First-principles data

When Hg2TeBr3 [P21/c] is calculated with r²SCAN+rVV10, the electron effective mass along a direction 16° from the reciprocal axis c* is 0.57 m_0, the electron effective mass along the b axis is 0.94 m_0 and the electron effective mass along a direction 16° from [100] is 1.1 m_0. When tetragonal Fe3Co4Ir [P4/mmm, #123] is calculated with DFT (r2SCAN), the density of states at the Fermi level with spin-orbit coupling is 0.63 per eV per atom and the spin-orbit-corrected cohesive energy E_coh is 4.98 eV per atom. We ran DFT (r2SCAN) on hexagonal Y3Pd2PtSn3 [P-62m, #189] and found that its 4d-projected electron count per Y site in the occupied bands is 2.0, its centroid of the occupied Y 4d PDOS (EF = 0) is -2.49 eV, its 4d-projected electron count per Pd site in the occupied bands is 9.3, its centroid of the occupied Pd 4d PDOS (EF = 0) is -3.47 eV, its 5d-projected electron count per Pt site in the occupied bands is 8.9 and its centroid of the occupied Pt 5d PDOS (EF = 0) is -3.97 eV. We ran r²SCAN shifted to the HSE06 gap on orthorhombic CsK2LiH4 [Cmcm, #63] and found that its photon energy at which the direct absorption coefficient reaches 1 μm⁻¹ is 4.44 eV, its theoretical absorption threshold measured from the band-gap energy is 0.05 eV, its photon energy at which the direct absorption coefficient reaches 10 μm⁻¹ is 4.78 eV, its direct-transition absorption coefficient α(589 nm) is 0.00 per μm and its maximum theoretical PV efficiency for a 0.5-micrometer-thick absorber (direct absorption only) is 0.0 %. When Ca2ZnBi2 [P21/c] is calculated with r²SCAN+rVV10, the conduction-band effective mass is 0.64 m_0. We ran r²SCAN+rVV10 on orthorhombic RbZnAuS2 [Cmme, #67] and found that its nearest-neighbour bond length d(Au–S) is 2.33 Å, its nearest-neighbour bond length d(Zn–S) is 2.37 Å and its nearest-neighbour bond length d(Rb–S) is 3.43 Å. We ran DFT (r2SCAN) on monoclinic SrVOSe2 [C2/m, #12] and found that its magnitude of CQ(O) is 1.25 MHz and its highest-frequency O NQR line is 0.375 MHz. We ran DFT (r2SCAN) on orthorhombic Ca2LaRh [Pnma, #62] and found that its DOS at the Fermi level is 0.55 per eV per atom. We ran r²SCAN+rVV10 shifted to the HSE06 gap on hexagonal LaI2F [P6_3/mmc, #194] and found that its ordinary index no at 589 nm (E ⊥ c) is 2.14 and its index of refraction along c at a wavelength of 589 nm is 2.21. When hexagonal CaLaNi4Sn2 [P-6m2, #187] is calculated with DFT (r2SCAN), the density of states at the Fermi level with spin-orbit coupling is 0.62 per eV per atom. When orthorhombic GaGeBr [Cmcm, #63] is calculated with r²SCAN+rVV10, the hull distance is 0.0 meV per atom, the cohesive energy per atom is 3.29 eV per atom and the crystal density is 4.64 g/cc. We ran hybrid DFT (HSE06) on monoclinic CsK2InCl4 [P2/m, #10] and found that its theoretical minimum vertical gap between the valence and conduction bands is 4.39 eV and its bandgap calculated with spin–orbit coupling (SOC) is 4.24 eV. When orthorhombic PbC4N6 [Pnma, #62] is calculated with r²SCAN shifted to the HSE06 gap + spin-orbit coupling, the static refractive index n(0) is 1.97, the electronic contribution to the dielectric constant is 3.90, the optical constant n at 589 nm is 2.04, the double refraction at long wavelengths is 0.606, the refractive-index anisotropy at 589 nm is 0.670 and the V-number is 19. We ran r²SCAN+rVV10 on rhombohedral RbLaIn2Cl6 [R3, #146] and found that its Vzz(Rb) is 3.80 ×10²¹ V/m², its (Vxx − Vyy)/Vzz at the Rb site is 0.00, its magnitude of CQ(Rb) is 12.3 MHz, its highest-frequency Rb NQR line is 6.13 MHz, its Vzz(La) is 4.12 ×10²¹ V/m² and its (Vxx − Vyy)/Vzz at the La site is 0.00. When Mg2Pd4SnSb [R-3m] is calculated with DFT (r2SCAN) (remark: metallic, and in good metals electrons carry most of the heat), the B/G ratio is 3.40, the speed of sound (longitudinal) is 4.35 km/s, the transverse speed of sound is 2.00 km/s, the average elastic wave velocity vm is 2.25 km/s, the Debye temperature θD is 261 K and the lower limit of lattice thermal conductivity is 0.71 W/mK. We ran DFT (r2SCAN) on monoclinic Ag3(PF6)Br2 [C2/m, #12] and found that its hull distance is 0.0 meV per atom, its cohesive energy per atom is 3.45 eV per atom and its crystal density is 4.98 g/cc. We ran DFT (r2SCAN) on cubic Sr2Ni6B [Fm-3m, #225] and found that its interband part of Im ε(ω) at a photon energy of 3 eV is 13 and its interband part of Im ε(ω) at a photon energy of 5 eV is 5.6. We ran r²SCAN+rVV10 on triclinic C14H14Cl2FeN3O3 [P-1, #2] and found that its nearest-neighbour bond length d(H–O) is 0.98 Å, its nearest-neighbour bond length d(H–C) is 1.08 Å, its nearest-neighbour bond length d(C–O) is 1.22 Å, its nearest-neighbour bond length d(N–C) is 1.33 Å, its nearest-neighbour bond length d(N–Fe) is 2.09 Å and its nearest-neighbour bond length d(Fe–Cl) is 2.26 Å. We ran DFT (r2SCAN) on monoclinic CsSe2IO8 [C2/m, #12] and found that its conduction-band effective mass is 0.82 m_0. We ran DFT (r2SCAN) on cubic BaSrZrNbO6 [F-43m, #216] and found that its 2p-projected electron count per O site in the occupied bands is 5.0 and its centroid of the occupied O 2p PDOS (EF = 0) is -5.74 eV. When orthorhombic Rh2Be7 [Cmcm, #63] is calculated with DFT (r2SCAN), the interband part of Im ε(ω) at a photon energy of 0.5 eV is 53, the interband part of Im ε(ω) at a photon energy of 0.75 eV is 36, the interband part of Im ε(ω) at a photon energy of 1 eV is 38, the interband part of Im ε(ω) at a photon energy of 1.25 eV is 34, the interband part of Im ε(ω) at a photon energy of 1.5 eV is 24 and the interband part of Im ε(ω) at a photon energy of 2 eV is 21. When Fe2Ni5Pt4 [C2/m] is calculated with DFT (r2SCAN), the Drude plasma frequency is 4.59 eV, the rms Fermi velocity ⟨v_F²⟩^(1/2) is 3.44 ×10⁵ m/s, the bulk resistivity × electron mean free path is 11.9 ×10⁻¹⁶ Ω m², the minimum plasma frequency is 4.30 eV, the maximum plasma frequency is 4.91 eV and the ρλ along the most favorable axis is 10.5 ×10⁻¹⁶ Ω m². When C9H7NaO7 [P-1] is calculated with r²SCAN+rVV10, the nearest-neighbour bond length d(H–O) is 0.97 Å, the nearest-neighbour bond length d(H–C) is 1.08 Å, the nearest-neighbour bond length d(C–O) is 1.22 Å, the shortest C–C distance is 1.39 Å and the nearest-neighbour bond length d(Na–O) is 2.32 Å. When BaAu2Bi4 [P42/mnm] is calculated with r²SCAN+rVV10, the Ba-5d N(EF) per eV per Ba atom is 0.47, the Au-5d N(EF) per eV per Au atom is 0.11, the Bi-6s N(EF) per eV per Bi atom is 0.041 and the Bi-6p N(EF) per eV per Bi atom is 0.52.